{"compound": "Zn5S3SeTe", "space_group": "R3m, rhombohedral", "method": "PBEsol", "bulk modulus B0 [GPa]": 67}
{"compound": "NbTa2Ti3C6", "space_group": "P-3m1, trigonal", "method": "PBEsol", "bulk modulus B0 [GPa]": 299}
{"compound": "perovskite potassium metatantalate", "method": "PBEsol", "bulk modulus B0 [GPa]": 205, "experiment": "bulk modulus 230 GPa"}
{"compound": "Cu3K2RbAsP", "space_group": "R3m, rhombohedral", "method": "PBEsol", "bulk modulus B0 [GPa]": 29}
{"compound": "ordered Rb0.8Na0.2H", "space_group": "R-3m, rhombohedral", "method": "HSE06", "bulk modulus B0 [GPa]": 13}
{"compound": "NiTiP", "space_group": "P-6m2, hexagonal", "method": "PBEsol", "bulk modulus B0 [GPa]": 185}
{"compound": "Hf2MoAl3", "space_group": "R-3m", "method": "PET-OMat-S (machine-learned potential)", "bulk modulus B0 [GPa]": 130}
{"compound": "Hg2Ag2P2Se3S5", "space_group": "P1, triclinic", "method": "PBEsol", "bulk modulus B0 [GPa]": 36}